Relaxed structures from a DFT study of these cases, among others:
- an antiparallel bilayer of CdI2-type ZnBr2 on HfSe2 in AbC AcB stacking; sites lettered from the bottom, anions in capitals, strained to a common lattice
- an antiparallel bilayer of CdI2-type ZnBr2 on HfSe2 in AbC BaC stacking; sites lettered from the bottom, anions in capitals, strained to a common lattice
- an antiparallel bilayer of CdI2-type ZnBr2 on HfSe2 midway between AbC AcB and AbC BaC stacking; sites lettered from the bottom, anions in capitals, strained to a common lattice
- an antiparallel bilayer of CdI2-type ZnBr2 on HfSe2 in AbC CbA stacking; sites lettered from the bottom, anions in capitals, strained to a common lattice
- an antiparallel bilayer of CdI2-type ZnBr2 on HfSe2 sliding from AbC AcB to AbC BaC stacking; sites lettered from the bottom, anions in capitals, strained to a common lattice
- an antiparallel bilayer of CdI2-type ZnBr2 on HfSe2 with its upper layer shifted 1/6 of the cell's long diagonal from AbC CbA stacking; sites lettered from the bottom, anions in capitals, strained to a common lattice
- an antiparallel bilayer of CdI2-type ZnBr2 on HfSe2 with its upper layer shifted 5/12 of the cell's long diagonal from AbC CbA stacking; sites lettered from the bottom, anions in capitals, strained to a common lattice
- an antiparallel bilayer of CdI2-type ZnBr2 on HfSe2 with its upper layer shifted 7/12 of the cell's long diagonal from AbC CbA stacking; sites lettered from the bottom, anions in capitals, strained to a common lattice

They can include metastable forms, forms that only their symmetry keeps from distorting, and reference structures, such as a clean host or a free molecule. Many lattices were held, and may come from another functional.

A free-standing sheet (2 Br, 1 Hf, 2 Se and 1 Zn atoms), relaxed in r2SCAN+rVV10:
6
Lattice="3.2379 -1.8694 0 3.2379 1.8694 0 0 0 24" pbc="T T F"
Se 0 0 7.058
Hf 2.159 0 8.621
Se 4.317 0 10.183
Br 4.317 0 13.992
Zn 2.159 0 15.467
Br 0 0 16.942

A free-standing sheet (2 Br, 1 Hf, 2 Se and 1 Zn atoms), relaxed in r2SCAN+rVV10 with the layers' lateral shift held:
6
Lattice="3.2379 -1.8694 0 3.2379 1.8694 0 0 0 24" pbc="T T F"
Se 0.001 0 7.184
Hf 2.162 0 8.747
Se 4.313 0 10.309
Br 5.417 0 13.866
Zn 3.225 0 15.342
Br 1.071 0 16.816

A free-standing sheet (2 Br, 1 Hf, 2 Se and 1 Zn atoms), relaxed in r2SCAN+rVV10:
6
Lattice="3.2379 -1.8694 0 3.2379 1.8694 0 0 0 24" pbc="T T F"
Se 0 0 7.351
Hf 2.159 0 8.914
Se 4.317 0 10.477
Br 0 0 13.7
Zn 4.317 0 15.173
Br 2.159 0 16.648

A free-standing sheet (2 Br, 1 Hf, 2 Se and 1 Zn atoms), relaxed in r2SCAN+rVV10 with the layers' lateral shift held:
6
Lattice="3.2379 -1.8694 0 3.2379 1.8694 0 0 0 24" pbc="T T F"
Se 0 0 7.32
Hf 2.158 0 8.883
Se 4.319 0 10.445
Br 0.534 0 13.731
Zn 4.859 0 15.205
Br 2.702 0 16.68

A free-standing sheet (2 Br, 1 Hf, 2 Se and 1 Zn atoms), relaxed in r2SCAN+rVV10 with the layers' lateral shift held:
6
Lattice="3.2379 -1.8694 0 3.2379 1.8694 0 0 0 24" pbc="T T F"
Se 0 0 7.289
Hf 2.159 0 8.852
Se 4.318 0 10.414
Br 1.081 0 13.762
Zn 5.396 0 15.236
Br 3.237 0 16.711

A free-standing sheet (2 Br, 1 Hf, 2 Se and 1 Zn atoms), relaxed in r2SCAN+rVV10 with the layers' lateral shift held:
6
Lattice="3.2379 -1.8694 0 3.2379 1.8694 0 0 0 24" pbc="T T F"
Se 0 0 7.299
Hf 2.16 0 8.861
Se 4.316 0 10.424
Br 1.629 0 13.751
Zn 5.93 0 15.227
Br 3.773 0 16.701

A free-standing sheet (2 Br, 1 Hf, 2 Se and 1 Zn atoms), relaxed in r2SCAN+rVV10:
6
Lattice="3.2379 -1.8694 0 3.2379 1.8694 0 0 0 24" pbc="T T F"
Se 0 0 7.321
Hf 2.159 0 8.884
Se 4.317 0 10.447
Br 2.159 0 13.729
Zn 0 0 15.204
Br 4.317 0 16.678

A free-standing sheet (2 Br, 1 Hf, 2 Se and 1 Zn atoms), relaxed in r2SCAN+rVV10 with the layers' lateral shift held:
6
Lattice="3.2379 -1.8694 0 3.2379 1.8694 0 0 0 24" pbc="T T F"
Se 6.475 0 7.179
Hf 2.156 0 8.741
Se 4.321 0 10.304
Br 3.217 0 13.871
Zn 1.091 0 15.347
Br 5.406 0 16.822

A free-standing sheet (2 Br, 1 Hf, 2 Se and 1 Zn atoms), relaxed in rev-vdW-DF2:
6
Lattice="3.2373 -1.869 0 3.2373 1.869 0 0 0 24" pbc="T T F"
Se 0 0 7.056
Hf 2.158 0 8.636
Se 4.316 0 10.216
Br 4.316 0 13.952
Zn 2.158 0 15.449
Br 0 0 16.945

A free-standing sheet (2 Br, 1 Hf, 2 Se and 1 Zn atoms), relaxed in rev-vdW-DF2 with the layers' lateral shift held:
6
Lattice="3.2373 -1.869 0 3.2373 1.869 0 0 0 24" pbc="T T F"
Se 0.001 0 7.175
Hf 2.162 0 8.755
Se 4.312 0 10.335
Br 5.416 0 13.833
Zn 3.231 0 15.331
Br 1.065 0 16.826

A free-standing sheet (2 Br, 1 Hf, 2 Se and 1 Zn atoms), relaxed in rev-vdW-DF2:
6
Lattice="3.2373 -1.869 0 3.2373 1.869 0 0 0 24" pbc="T T F"
Se 0 0 7.346
Hf 2.158 0 8.927
Se 4.316 0 10.507
Br 0 0 13.663
Zn 4.316 0 15.158
Br 2.158 0 16.654

A free-standing sheet (2 Br, 1 Hf, 2 Se and 1 Zn atoms), relaxed in rev-vdW-DF2 with the layers' lateral shift held:
6
Lattice="3.2373 -1.869 0 3.2373 1.869 0 0 0 24" pbc="T T F"
Se 0 0 7.31
Hf 2.157 0 8.891
Se 4.318 0 10.471
Br 0.533 0 13.698
Zn 4.858 0 15.194
Br 2.702 0 16.69

A free-standing sheet (2 Br, 1 Hf, 2 Se and 1 Zn atoms), relaxed in rev-vdW-DF2 with the layers' lateral shift held:
6
Lattice="3.2373 -1.869 0 3.2373 1.869 0 0 0 24" pbc="T T F"
Se 0 0 7.281
Hf 2.158 0 8.862
Se 4.317 0 10.442
Br 1.081 0 13.727
Zn 5.395 0 15.223
Br 3.236 0 16.719

A free-standing sheet (2 Br, 1 Hf, 2 Se and 1 Zn atoms), relaxed in rev-vdW-DF2 with the layers' lateral shift held:
6
Lattice="3.2373 -1.869 0 3.2373 1.869 0 0 0 24" pbc="T T F"
Se 0 0 7.292
Hf 2.16 0 8.872
Se 4.315 0 10.453
Br 1.628 0 13.716
Zn 5.932 0 15.213
Br 3.77 0 16.708

A free-standing sheet (2 Br, 1 Hf, 2 Se and 1 Zn atoms), relaxed in rev-vdW-DF2:
6
Lattice="3.2373 -1.869 0 3.2373 1.869 0 0 0 24" pbc="T T F"
Se 0 0 7.308
Hf 2.158 0 8.888
Se 4.316 0 10.47
Br 2.158 0 13.7
Zn 0 0 15.196
Br 4.316 0 16.692

A free-standing sheet (2 Br, 1 Hf, 2 Se and 1 Zn atoms), relaxed in rev-vdW-DF2 with the layers' lateral shift held:
6
Lattice="3.2373 -1.869 0 3.2373 1.869 0 0 0 24" pbc="T T F"
Se -0.001 0 7.171
Hf 2.155 0 8.751
Se 4.32 0 10.331
Br 3.216 0 13.837
Zn 1.085 0 15.334
Br 5.41 0 16.829

A free-standing sheet (2 Br, 1 Hf, 2 Se and 1 Zn atoms), relaxed in optB86b-vdW:
6
Lattice="3.231 -1.8654 0 3.231 1.8654 0 0 0 24" pbc="T T F"
Se 0 0 7.057
Hf 2.154 0 8.64
Se 4.308 0 10.222
Br 4.308 0 13.951
Zn 2.154 0 15.449
Br 0 0 16.945

A free-standing sheet (2 Br, 1 Hf, 2 Se and 1 Zn atoms), relaxed in optB86b-vdW with the layers' lateral shift held:
6
Lattice="3.231 -1.8654 0 3.231 1.8654 0 0 0 24" pbc="T T F"
Se 0.001 0 7.174
Hf 2.157 0 8.757
Se 4.304 0 10.339
Br 5.405 0 13.834
Zn 3.224 0 15.332
Br 1.063 0 16.827

A free-standing sheet (2 Br, 1 Hf, 2 Se and 1 Zn atoms), relaxed in optB86b-vdW:
6
Lattice="3.231 -1.8654 0 3.231 1.8654 0 0 0 24" pbc="T T F"
Se 0 0 7.341
Hf 2.154 0 8.925
Se 4.308 0 10.507
Br 0 0 13.668
Zn 4.308 0 15.164
Br 2.154 0 16.659

A free-standing sheet (2 Br, 1 Hf, 2 Se and 1 Zn atoms), relaxed in optB86b-vdW with the layers' lateral shift held:
6
Lattice="3.231 -1.8654 0 3.231 1.8654 0 0 0 24" pbc="T T F"
Se -0.001 0 7.307
Hf 2.153 0 8.891
Se 4.309 0 10.474
Br 0.533 0 13.702
Zn 4.848 0 15.198
Br 2.696 0 16.693

A free-standing sheet (2 Br, 1 Hf, 2 Se and 1 Zn atoms), relaxed in optB86b-vdW with the layers' lateral shift held:
6
Lattice="3.231 -1.8654 0 3.231 1.8654 0 0 0 24" pbc="T T F"
Se 0 0 7.278
Hf 2.154 0 8.861
Se 4.308 0 10.445
Br 1.079 0 13.73
Zn 5.384 0 15.227
Br 3.23 0 16.722

A free-standing sheet (2 Br, 1 Hf, 2 Se and 1 Zn atoms), relaxed in optB86b-vdW with the layers' lateral shift held:
6
Lattice="3.231 -1.8654 0 3.231 1.8654 0 0 0 24" pbc="T T F"
Se 0 0 7.289
Hf 2.155 0 8.872
Se 4.307 0 10.455
Br 1.625 0 13.72
Zn 5.921 0 15.216
Br 3.763 0 16.712

A free-standing sheet (2 Br, 1 Hf, 2 Se and 1 Zn atoms), relaxed in optB86b-vdW:
6
Lattice="3.231 -1.8654 0 3.231 1.8654 0 0 0 24" pbc="T T F"
Se 0 0 7.307
Hf 2.154 0 8.89
Se 4.308 0 10.474
Br 2.154 0 13.701
Zn 0 0 15.198
Br 4.308 0 16.694

A free-standing sheet (2 Br, 1 Hf, 2 Se and 1 Zn atoms), relaxed in optB86b-vdW with the layers' lateral shift held:
6
Lattice="3.231 -1.8654 0 3.231 1.8654 0 0 0 24" pbc="T T F"
Se 6.461 0 7.169
Hf 2.151 0 8.751
Se 4.312 0 10.334
Br 3.21 0 13.84
Zn 1.083 0 15.337
Br 5.4 0 16.833

A free-standing sheet (2 Br, 1 Hf, 2 Se and 1 Zn atoms), relaxed in LDA:
6
Lattice="3.1747 -1.8329 0 3.1747 1.8329 0 0 0 24" pbc="T T F"
Se 0 0 7.144
Hf 2.116 0 8.714
Se 4.233 0 10.284
Br 4.233 0 13.938
Zn 2.116 0 15.399
Br 0 0 16.857

A free-standing sheet (2 Br, 1 Hf, 2 Se and 1 Zn atoms), relaxed in LDA with the layers' lateral shift held:
6
Lattice="3.1747 -1.8329 0 3.1747 1.8329 0 0 0 24" pbc="T T F"
Se 0 0 7.268
Hf 2.119 0 8.838
Se 4.23 0 10.409
Br 5.304 0 13.813
Zn 3.17 0 15.274
Br 1.049 0 16.732

A free-standing sheet (2 Br, 1 Hf, 2 Se and 1 Zn atoms), relaxed in LDA:
6
Lattice="3.1747 -1.8329 0 3.1747 1.8329 0 0 0 24" pbc="T T F"
Se 0 0 7.457
Hf 2.116 0 9.028
Se 4.233 0 10.599
Br 0 0 13.624
Zn 4.233 0 15.085
Br 2.116 0 16.542

A free-standing sheet (2 Br, 1 Hf, 2 Se and 1 Zn atoms), relaxed in LDA with the layers' lateral shift held:
6
Lattice="3.1747 -1.8329 0 3.1747 1.8329 0 0 0 24" pbc="T T F"
Se 6.349 0 7.42
Hf 2.116 0 8.99
Se 4.234 0 10.562
Br 0.524 0 13.661
Zn 4.764 0 15.122
Br 2.649 0 16.58

A free-standing sheet (2 Br, 1 Hf, 2 Se and 1 Zn atoms), relaxed in LDA with the layers' lateral shift held:
6
Lattice="3.1747 -1.8329 0 3.1747 1.8329 0 0 0 24" pbc="T T F"
Se 0 0 7.383
Hf 2.117 0 8.952
Se 4.233 0 10.524
Br 1.059 0 13.699
Zn 5.291 0 15.16
Br 3.174 0 16.618

A free-standing sheet (2 Br, 1 Hf, 2 Se and 1 Zn atoms), relaxed in LDA with the layers' lateral shift held:
6
Lattice="3.1747 -1.8329 0 3.1747 1.8329 0 0 0 24" pbc="T T F"
Se 0 0 7.393
Hf 2.117 0 8.962
Se 4.232 0 10.534
Br 1.593 0 13.689
Zn 5.818 0 15.15
Br 3.7 0 16.608

A free-standing sheet (2 Br, 1 Hf, 2 Se and 1 Zn atoms), relaxed in LDA:
6
Lattice="3.1747 -1.8329 0 3.1747 1.8329 0 0 0 24" pbc="T T F"
Se 0 0 7.412
Hf 2.116 0 8.981
Se 4.233 0 10.553
Br 2.116 0 13.67
Zn 0 0 15.131
Br 4.233 0 16.589

A free-standing sheet (2 Br, 1 Hf, 2 Se and 1 Zn atoms), relaxed in LDA with the layers' lateral shift held:
6
Lattice="3.1747 -1.8329 0 3.1747 1.8329 0 0 0 24" pbc="T T F"
Se 0 0 7.261
Hf 2.114 0 8.831
Se 4.235 0 10.401
Br 3.16 0 13.821
Zn 1.063 0 15.282
Br 5.301 0 16.74

A free-standing sheet (2 Br, 1 Hf, 2 Se and 1 Zn atoms), relaxed in r2SCAN+rVV10 with the layers' lateral shift held:
6
Lattice="3.2379 -1.8694 0 3.2379 1.8694 0 0 0 24" pbc="T T F"
Se 3.238 1.868 7.239
Hf 2.158 -0.002 8.802
Se 4.317 0.003 10.364
Br 1.081 0.455 13.812
Zn 5.396 0.471 15.287
Br 3.237 0.476 16.761
